Simulation summary

rev-vdW-DF2//r²SCAN+rVV10 run on O-precovered Ru(0001) (θ = 0.25 ML, hcp hollows, 2×2 structure), reaction Hf(OtBu)4 → C16H35HfO4* + H* (by C-H scission, on the surface's metal atoms; Hf(OtBu)4 = tetrakis(tert-butoxo)hafnium), simulation cell cross-section 1.76 nm² (remark: r2SCAN+rVV10 missed its lab check on barriers) finished: ΔE‡ relative to the separated reactants = -1.01 eV
transition-state theory on optB88-vdW//r²SCAN+rVV10 run on TiN (100), bare, reaction NiCp2 → Ni(C5H5)* + C5H5* (NiCp2 = bis(cyclopentadienyl)nickel) at a full inhibitor layer of butanethiol (bound by BuSH → C4H9S* + ½ H2; 5.6 per nm²), 1.78 nm² supercell, gas pressure 10 Pa (remark: not checked against measurements; from a constrained structure, not a true saddle; the inhibitors move aside, over an unknown barrier; the reference layer relaxed to a lower form; with estimated vibrations) finished: log10 of the first-order rate constant for reaction of the adsorbed species, in s⁻¹, at 250 °C = -51.4
transition-state theory on r²SCAN+rVV10 run on OH-terminated a-MoO₃ (4.1 OH/nm²) as a model for molybdenum native oxide, reaction O-H* + Ru(tmm)(CO)3 → O-Ru(CO)3(tmm·H)* (Ru(tmm)(CO)3 = tricarbonyl(trimethylenemethane)ruthenium) at a full inhibitor layer of ethanol (bound by EtOH + OH* → C2H5O* + H2O; 3.4 per nm²), less one molecule per cell,, 1.46 nm² supercell, gas pressure 10 Pa (remark: not checked against measurements; a higher saddle may lie on the way; a structure isn't fully relaxed; from a constrained structure, not a true saddle; one patch of a glass that a learned potential made; with estimated vibrations) finished: Arrhenius activation energy of the reaction from the adsorbed state at 250 °C = 0.57 eV, lg(A/s⁻¹) for the forward reaction of the adsorbed reactant, T = 250 °C = 13.2, log10 of the first-order rate constant for reaction of the adsorbed species, in s⁻¹, at 250 °C = 7.7, log k_b (base 10, backward reaction, s⁻¹) at 250 °C = 2.3, log₁₀ of the forward reaction rate per surface site (s⁻¹) at 250 °C, back reaction ignored = -0.5
transition-state theory on r²SCAN+rVV10 run on bare TiC(100), reaction RuCp2 → Ru(C5H5)* + C5H5* (RuCp2 = bis(cyclopentadienyl)ruthenium), 1.21 nm² cell, gas at 10 Pa (remark: this method missed its lab check on sticking probabilities; a lower path may exist; a structure isn't fully relaxed; the path was followed in a higher electronic state; with estimated vibrations) finished: lg(A/s⁻¹) for the forward reaction of the adsorbed reactant, T = 250 °C = 12.2, log10 of the first-order rate constant for reaction of the adsorbed species, in s⁻¹, at 250 °C = -7.9
HSE06-D3(BJ)//r²SCAN+rVV10 run on β-Si3N4(0001) with 6.0 OH and 6.0 NH per nm², carrying the product of O-H* + Ru(acac)2(CO)2 → O-Ru(acac)(CO)2* + Hacac, reaction Ru(acac)(CO)2* + H2 → RuH(CO)2* + Hacac, 1.50 nm² cell (remark: not checked against measurements; the precursor's own reaction is doubtful; the slab has a lower form) finished: transition-state energy relative to the adsorbed state = 0.77 eV, ΔE‡ relative to the separated reactants = 0.27 eV, reaction energy to the adsorbed products, relative to the separated reactants = -0.87 eV, energy of the separated products relative to the separated reactants = 0.33 eV, desorption energy of the gaseous by-product = 1.20 eV
HSE06-D3(BJ)//r²SCAN+rVV10 run on hydroxylated hexagonal La2O3(0001), with 10.0 OH per nm², reaction [C6H6N]* + MoO2Cl2 → Cl* + [C6H6N]MoO2Cl at a full inhibitor layer of aniline (bound by aniline + OH* → C6H6N* + H2O; 3.3 per nm²), less one molecule per cell,, 1.20 nm² cell (remark: not checked against measurements; from a constrained structure, not a true saddle; the products lie above the transition state; the slab has a lower form; the surface has many forms, and lower ones may exist) finished: ΔE‡ relative to the separated reactants = -1.62 eV
transition-state theory on HSE06-D3(BJ)//r²SCAN+rVV10 run on methylated amorphous SiO2 (a model of SiOCH), with 2.8 Si-CH3 and 1.4 OH per nm², carrying the product of O-H* + Ru(EtCp)(NC4H4) → O-Ru(EtCp)* + pyrrole, reaction Ru(EtCp)* + H2 → RuH(EtCp)* + H* (with that H on an atom that held the fragment), 1.45 nm² cell, gas at 10 Pa (remark: not checked against measurements; one patch of a glass that a learned potential made; the product can fall back, so it assumes a further step that takes 1 s; the reference surface relaxed to a lower form; the slab may have a lower form) finished: log10(net TOF / s⁻¹) at 150 °C, without competing reactions = -15.2, log10(net TOF / s⁻¹) at 250 °C, without competing reactions = -14.3, log10(net TOF / s⁻¹) at 350 °C, without competing reactions = -13.6, log10(net TOF / s⁻¹) at 450 °C, without competing reactions = -13.2
transition-state theory on r²SCAN+rVV10 run on pristine W(110), reaction MoO2(acac)2 → C10H13MoO6* + H* (by C-H scission; MoO2(acac)2 = bis(acetylacetonato)dioxomolybdenum) at a full inhibitor layer of acetic acid (bound by AcOH → C2H3O2* + ½ H2; 7.4 per nm²), 1.48 nm² supercell, gas pressure 10 Pa (remark: not checked against measurements; from a constrained structure, not a true saddle; the final products' energy is unknown; the inhibitors move aside, over an unknown barrier; with estimated vibrations) finished: log10(net TOF / s⁻¹) at 150 °C, without competing reactions = -39.5, log10(net TOF / s⁻¹) at 250 °C, without competing reactions = -33.1, log10(net TOF / s⁻¹) at 350 °C, without competing reactions = -28.8
transition-state theory on rev-vdW-DF2//r²SCAN+rVV10 run on Si(100)-(2×1) surface with one OH and one H per dimer and all OH groups aligned on one side of the row, reaction Ru(tmm)(CO)3 → Ru(tmm)(CO)2* + CO (Ru(tmm)(CO)3 = tricarbonyl(trimethylenemethane)ruthenium) at a full inhibitor layer of (dimethylamino)trimethylsilane (bound by SiMe3(NMe2) + H* → SiC3H9* + C2H7N; 3.4 per nm²), 1.18 nm² supercell, gas pressure 10 Pa (remark: not checked against measurements; a surface atom is drawn up, over an unknown barrier; from a constrained structure, not a true saddle; its electronic state is in doubt; other bonds change too; the final products' energy is unknown; with estimated vibrations) finished: log10(net TOF / s⁻¹) at 150 °C, without competing reactions = -59.6, log10(net TOF / s⁻¹) at 250 °C, without competing reactions = -48.3, log10(net TOF / s⁻¹) at 350 °C, without competing reactions = -40.6
r²SCAN+rVV10 run on hydroxylated rutile SnO₂(110) (4.7 terminal and 4.7 bridging OH per nm²), reaction O-[C3H9Si]* + Hf(NMe2)4 → O-Hf(NMe2)3* + [C3H9Si]NMe2 (Hf(NMe2)4 = tetrakis(dimethylamido)hafnium) at a full inhibitor layer of (dimethylamino)trimethylsilane (bound by SiMe3(NMe2) + H* → SiC3H9* + C2H7N; 2.3 per nm²), simulation cell cross-section 1.29 nm² (remark: an unconfirmed saddle; may be too low, as electrons probably enter the slab's coarsely sampled conduction band; other bonds change too; sensitive to the slab's thickness) finished: length of the reacting Si–N bond in the transition-state structure = 1.85 Å, length of the reacting Hf–O bond in the transition-state structure = 2.94 Å, length of the reacting Si–O bond in the transition-state structure = 1.62 Å, length of the reacting Hf–N bond in the transition-state structure = 2.34 Å
transition-state theory on optB88-vdW//r²SCAN+rVV10 run on wurtzite CoO(0001) with 5.7 bridging OH per nm² (a model of native cobalt oxide), reaction Ru(tmm)(CO)3 → C7H5O3Ru* + H* (by C-H scission, and then H2O leaves to the gas; Ru(tmm)(CO)3 = tricarbonyl(trimethylenemethane)ruthenium) at a full inhibitor layer of ethanol (bound by EtOH + OH* → C2H5O* + H2O; 5.7 per nm²), less one molecule per cell,, 1.40 nm² supercell, gas pressure 10 Pa (remark: not checked against measurements; from a constrained structure, not a true saddle; the inhibitors move aside, over an unknown barrier; this method nearly closes the oxide's gap; with estimated vibrations) finished: Arrhenius activation energy of the reaction from the adsorbed state at 250 °C = 2.01 eV, log10 of the first-order rate constant for reaction of the adsorbed species, in s⁻¹, at 250 °C = -6.4, log10 γ (γ = reaction probability per collision) at 250 °C = -21.4
RPBE//r²SCAN+rVV10 run on bare Cu(111), reaction MoO2(acac)2 → C10H13MoO6* + H* (by C-H scission; MoO2(acac)2 = bis(acetylacetonato)dioxomolybdenum), 1.48 nm² cell (remark: not checked against measurements) finished: reaction energy to the adsorbed products, relative to the separated reactants = 1.69 eV
transition-state theory on optB88-vdW//r²SCAN+rVV10 run on Si₀.₅Ge₀.₅(100) with OH on each dimer's Si and H on its Ge, on alternate sides of the row, reaction Mo(CO)6 → Mo(CO)5* + CO, 1.22 nm² supercell, gas pressure 10 Pa (remark: r2SCAN+rVV10 missed its lab check on sticking probabilities; one random arrangement of the alloy) finished: Arrhenius activation energy of the reaction from the adsorbed state at 250 °C = 1.23 eV, log10 of the first-order rate constant for reaction of the adsorbed species, in s⁻¹, at 250 °C = 0.9, log k_b (base 10, backward reaction, s⁻¹) at 250 °C = 8.3, log10 γ (γ = reaction probability per collision) at 250 °C = -10.4
transition-state theory on r²SCAN+rVV10 run on pristine Pt(111), HfCl4 adsorbed on a full inhibitor layer of butylphosphonic acid (bound by BuPO3H2 → PC4H10O3* + ½ H2; 4.8 per nm²), simulation cell cross-section 1.67 nm² (remark: not checked against measurements; with estimated vibrations) finished: Arrhenius activation energy for molecular desorption (250 °C) = 0.91 eV, log10 A (s⁻¹), molecular desorption, 250 °C = 17.2, decadic logarithm of the molecular desorption rate constant in s⁻¹ at 150 °C = 6.3, decadic logarithm of the molecular desorption rate constant in s⁻¹ at 250 °C = 8.4, decadic logarithm of the molecular desorption rate constant in s⁻¹ at 350 °C = 9.8
rev-vdW-DF2//r²SCAN+rVV10 run on amorphous HfO₂ with 6.7 OH/nm², reaction Ge2H6 → GeH3* + GeH3*, simulation cell cross-section 1.19 nm² (remark: r2SCAN+rVV10 missed its lab check on barriers; a lower path may exist; one patch of a glass that a learned potential made) finished: transition-state energy relative to the adsorbed state = 1.04 eV, ΔE‡ relative to the separated reactants = 0.53 eV
optB88-vdW//r²SCAN+rVV10 run on bare cubic TaN(100), distorted, reaction Ru(EtCp)(NC4H4) → Ru(EtCp)* + NC4H4* (Ru(EtCp)(NC4H4) = (ethylcyclopentadienyl)(pyrrolyl)ruthenium), 1.54 nm² cell (remark: r2SCAN+rVV10 missed its lab check on barriers; a higher saddle may lie on the way; a structure isn't fully relaxed; its electronic state is in doubt; the adsorbed molecule has a nearly broken bond; the ideal slab's distortion is peculiar to this cell) finished: transition-state energy relative to the adsorbed state = 0.38 eV